N on O's site in amorphous In-Ga-Zn oxide (In:Ga:Zn = 1:4:1) (at an O site originally bonded to Ga at 1.85 Å, Ga at 1.91 Å, Ga at 2.01 Å, Fermi level at the conduction band minimum, against ½N2 and ½O2) was studied in DFT-r2SCAN (remark: a learned potential made the glass; not checked against measurements, and a related check on crystals missed; one site in one model; includes a lasting rearrangement of the glass), where its energy required to form the defect in charge state -1 equals 3.61 eV. A surface Si atom (bonded to Si and 4 Ti, and to W of the adsorbate; 0.1 Å below the adsorbate-free surface's top heavy atom) beside reacted WCl5 (split into Cl4W (on Si and Ti) and Cl (on Ti)) on clean C54-TiSi2(001) (adsorbate coverage of 0.64 per nm²) was studied in PBEsol ΔSCF on r2SCAN+rVV10 geometries (remark: its lab check passed, but had no case like this; the thin slab distorts; the surface is metastable, as it has a lower form; other products may be lower), where its Si 2p3/2 binding energy (referenced to the Fermi level, calibrated to one measured line) equals 99.44 eV and its Si 2p3/2 relative binding energy (substrate line set to zero) equals 0.28 eV. A Ga atom (bonded to 4 O; 3.43 Å from the defect) at an O vacancy with one H 2.0 Å away (charge -1; as H on metal; the missing O was bonded to 1 In and 2 Ga; the metals nearest to the vacant site are In at 1.5 Å, Ga at 2.0 Å, Ga at 2.6 Å, Zn at 3.3 Å and Ga at 3.4 Å) in a-In–Ga–Zn–O with cation ratio In:Ga:Zn = 2:3:1 was studied in DFT-r2SCAN (remark: such values missed their lab check; a learned potential made the glass; it may ionize in a larger cell; metals trap two of the electrons, and in HSE06 such forms are almost never as stable as charge +1), where its ⁷¹Ga quadrupolar coupling constant C_Q equals 9.5 MHz and its asymmetry ηQ of the quadrupole coupling tensor equals 0.86. Within r2SCAN with HSE06 band edges, interstitial As in MgZn3Se4 in P-43m (an ordered alloy, in the growth that favours it most, with chemical potentials relative to the elements of 0 eV for As) (remark: a lower state may be missing; an unsure finite-size correction; not checked against measurements) is found to have a formation energy E_f of the defect with charge +4 for a Fermi level at the top of the valence band of 1.39 eV. Within DFT-r2SCAN, a Zn atom (bonded to 4 O; to 5 O without the defect; 3.99 Å from the defect) at an O vacancy holding two H (charge +2; as one H on metal and a hydroxyl; the missing O was bonded to 1 Ga and 3 Zn; nearest metals Zn at 1.9 Å, Zn at 2.0 Å, Zn at 2.3 Å, Ga at 3.1 Å and Zn at 3.4 Å) in a-In–Ga–Zn–O with cation ratio In:Ga:Zn = 2:1:3 (remark: such values missed their lab check; a learned potential made the glass) is found to have a ⁶⁷Zn quadrupole coupling constant (C_Q) of 39.4 MHz and an asymmetry ηQ of the quadrupole coupling tensor of 0.46. Within HSE06 on r2SCAN geometries, a Zn atom (bonded to 4 O; 3.78 Å from the defect) at an O vacancy holding one H (charge -1; as H on metal; the missing O was bonded to 1 In and 3 Zn; nearest metals Zn at 1.6 Å, Zn at 1.9 Å, In at 2.1 Å, Zn at 2.5 Å and Zn at 3.1 Å) in a-InZnO (In:Zn = 1:5) (remark: such values missed their lab check; a learned potential made the glass; it may ionize in a larger cell; metals trap two of the electrons, and in HSE06 such forms are almost never as stable as charge +1) is found to have a ⁶⁷Zn quadrupole coupling constant (C_Q) of 16.7 MHz. Within optB88-vdW//rev-vdW-DF2, SiCl2CH3_ad → CH3_ad + SiCl2_ad on NiSi(010) (Ni/Si-term., b < a < c) (remark: the same calculation in rev-vdW-DF2 missed its lab check) is found to have a forward activation barrier from the adsorbed reactant of 1.10 eV. substoichiometric polar Pca2_1 ZrO2 with uncompensated oxygen vacancies occupying 1.56% of the O sublattice (film normal (111), +2% biaxial strain, Zr32O63 supercell, collective polarization reversal through the tetragonal phase) was studied in DFT (LDA) (remark: not checked against measurements), where its ferroelectric switching barrier equals 30.0 meV per formula unit, its ΔE(reversed − initial), same dopant site occupancy equals 2.1 meV per formula unit and its spontaneous polarisation along c, taken as half the switched charge equals 52.3 μC/cm². An isolated [10-10] wire in vacuum, 1.19 nm in diameter, of Co (cobalt) in P63/mmc (46 atoms in one repeat length) was studied in r2SCAN on rescaled PBEsol geometries (remark: not checked against measurements), where its per-atom excess energy E_exc vs. bulk (0 K) equals 0.584 eV atom⁻¹ and its surface excess energy based on nominal area at 0 K equals 2.65 J m-2. The recoil ejection of MgF from the surface of MgO(100) with 2 F substituted for each O at 11.4 per nm², from the bare surface (kick along the outward normal to the entire MgF group with the ligands it shares with neighbours, 4 Mg–F and 1 F–Mg surface bonds, Mg 0.45 Å beneath the top atom, cell area 1.41 nm², 0 K) was studied in RPBE on r2SCAN geometries (remark: not checked against measurements), where its rigid separation energy of neutral MgF from the surface (no atoms relaxed) equals 8.98 eV. A La-for-Co substitution in CoSi2 (cobalt disilicide) in Fm-3m (chemical-potential range limited by precipitation of the pure elements or by vacancies forming spontaneously, without other compounds as competing phases) was studied in PBEsol on r2SCAN geometries (remark: not checked against measurements), where its La impurity formation energy in the Co-rich limit, referenced to bulk La equals 5.13 eV and its La impurity formation energy in the Si-rich limit, referenced to bulk La equals 3.40 eV. Within RPBE//rev-vdW-DF2, the reaction H2O* + O* → 2 OH* on Ir(111) precovered with 9.7 O per nm² (simulation cell of 1.03 nm² in the surface plane) (remark: the layer rearranges into a higher form than its reference, and a lower one may exist; the search may have missed a lower arrangement of the layer) is found to have a ΔE‡ from the separately adsorbed reactants of 0.19 eV, an activation energy of the reverse reaction from the separately adsorbed products of 0.24 eV and a difference in gas-referenced transition-state energy between the covered and clean surfaces (covered − clean) of 1.40 eV. The vacancy–Ti complex (V_O–Ti_Zr) in monoclinic zirconia (charge -1, spin 1/2, on the O site with 3 Zr at a mean 2.09 Å, about C1 symmetry, nucleus: O with 2 Zr at 2.03 to 2.12 Å and 1 Ti at 2.04 Å, 2.04 Å from the atom with the most spin) was studied in DFT-HSE06, where its smallest-magnitude principal value of the ¹⁷O hyperfine tensor equals 3.75 MHz, its intermediate-magnitude principal value of the ¹⁷O hyperfine tensor equals 7.16 MHz, its oxygen-17 hyperfine interaction tensor eigenvalue farthest from zero equals 8.03 MHz and its core-polarisation term of the isotropic ¹⁷O HFCC equals -0.79 MHz. Within DFT-r2SCAN, an O atom (bonded to 1 In and 2 Ga at 1.92 to 2.13 Å) in a-InGaO (In:Ga = 3:1) (defect-free quenched configuration #7) (remark: such values missed their lab check; a learned potential made the glass) is found to have a ¹⁷O quadrupole coupling C_Q (eQV_zz/h) of 2.70 MHz and an asymmetry ηQ of the quadrupole coupling tensor of 0.25. the reaction 1/2 [Cu(iPr-amd)]2(g) + 1/2 [Al(N(CH3)2)3]2(g) + 1/2 H2(g) → Cu(s) + Al(N(CH3)2)2(iPr-amd)(g) + HN(CH3)2(g) (iPr-amd: N,N'-diisopropylacetamidinate) was studied in r2SCAN+rVV10//rev-vdW-DF2 (remark: this method missed its lab check, putting depositions too far uphill), where its ΔE_elec of reaction equals -0.84 eV, its Gibbs free energy change at 200 °C for gaseous reactants and products each at 1 bar equals -1.47 eV, its Gibbs free energy change at 300 °C for gaseous reactants and products each at 1 bar equals -1.62 eV and its Gibbs free energy change at 400 °C for gaseous reactants and products each at 1 bar equals -1.76 eV. The band of the antisymmetric deformation of CH3 bonded to two Al (2 modes per cell) at the reacting site after the step O-SiMe3* + Al2Me6 → O-Al2Me5* + SiMe4 (earlier: SiMe3(NMe2) binds at O-H and loses NMe2 as HNMe2) on α-cristobalite SiO2(101) with 4.9 single silanols per nm² (1.6 nm² cell) was studied in rev-vdW-DF2 (remark: not checked against measurements; the product may have lower forms), where its IIR per cell (E ⊥ surface) equals 0.3 km/mol.